First-principles data

Within r2SCAN+rVV10, the etch step (*O)3SiF + HCl(g) + NH3(g) → (*O)2SiClF + *OH + NH3(g) (HCl breaking the Si-O back bond, with NH3 as the proton's relay) on α-cristobalite SiO2 cut along the (101) plane and hydroxylated to 4.9 Q³ Si–OH groups per nm² (cell area 1.63 nm²) (remark: a proton is already shared or passed in the adsorbed state; the saddle covers only a later part of the step) is found to have a zero-point vibrational energy (ZPVE) correction to the barrier height from the adsorbed state of -0.11 eV.